First-principles data

a bilayer of ZrSSe (S-Zr-Se from the bottom) on SnSe2 with its upper layer shifted 7/12 of the cell's long diagonal from AbC CaB stacking, sites lettered from the bottom, anions in capitals, strained to a common lattice, AbC AbC is at 1/3 / r²SCAN+rVV10 (remark: not checked against measurements) / total energy referenced to the AbC AbC stacking order 19.01 meV per unit cell / perpendicular distance between facing atomic planes of neighbouring layers 3.211 angstrom / electrostatic potential step Δφ across the slab (vacuum above minus below) -72.2 mV
upper-layer-shifted ZrSSe/PtSe2 bilayer, 5/6 of the long diagonal from AbC CaB, with ZrSSe on top ordered Se-Zr-S from the bottom, AbC AbC at 1/3, sites lettered bottom first, anions capitalized, common strained lattice / r²SCAN+rVV10 (remark: not checked against measurements) / total energy referenced to the AbC AbC stacking order 63.77 meV per unit cell / perpendicular distance between facing atomic planes of neighbouring layers 3.490 angstrom / electrostatic potential step Δφ across the slab (vacuum above minus below) -25.5 mV
a bilayer of ZrSSe (S-Zr-Se from the bottom) in AbC BcA stacking, sites lettered from the bottom, anions in capitals / HSE06-D3(BJ) on r²SCAN+rVV10 geometries (remark: not checked against measurements; sensitive to the layer spacing, which this method didn't relax) / total energy referenced to the AbC AbC stacking order 37.26 meV per unit cell
bilayer of PtSSe (S-Pt-Se from the bottom) in AbC BcA stacking, stacking order: bottom → top, anions: uppercase / rev-vdW-DF2 (remark: not checked against measurements; sensitive to the choice of valence shells) / total energy referenced to the AbC AbC stacking order 52.17 meV per unit cell / perpendicular distance between facing atomic planes of neighbouring layers 3.013 angstrom
a parallel bilayer of CdI2-type PbBr2 in AbC BcA stacking, sites lettered from the bottom, anions in capitals / optB86b-vdW (remark: not checked against measurements; sensitive to the choice of valence shells) / total energy referenced to the AbC AbC stacking order 1.53 meV per unit cell / perpendicular distance between facing atomic planes of neighbouring layers 2.983 angstrom
bilayer of BiTeI (I-Bi-Te from the bottom) on BiTeI (Te-Bi-I from the bottom) in AbC CaB stacking, stacking order: bottom → top, anions: uppercase / DFT-LDA (remark: not checked against measurements) / total energy referenced to the AbC AbC stacking order 74.66 meV per unit cell / perpendicular distance between facing atomic planes of neighbouring layers 3.843 angstrom
bilayer of HfSSe (S-Hf-Se from the bottom) in AbC CaB stacking, stacking order: bottom → top, anions: uppercase / DFT-LDA (remark: not checked against measurements) / total energy referenced to the AbC AbC stacking order 76.13 meV per unit cell / perpendicular distance between facing atomic planes of neighbouring layers 3.454 angstrom / electrostatic potential step Δφ across the slab (vacuum above minus below) -131.6 mV
bilayer of BiTeCl (Te-Bi-Cl from the bottom) with its upper layer shifted 5/12 of the cell's long diagonal from AbC CaB stacking, labels start at the bottom plane, capital letters mark anions, AbC AbC stacking sits at 1/3 / r²SCAN+rVV10 (remark: not checked against measurements) / total energy referenced to the AbC AbC stacking order 12.30 meV per unit cell / perpendicular distance between facing atomic planes of neighbouring layers 3.145 angstrom / electrostatic potential step Δφ across the slab (vacuum above minus below) -1931.8 mV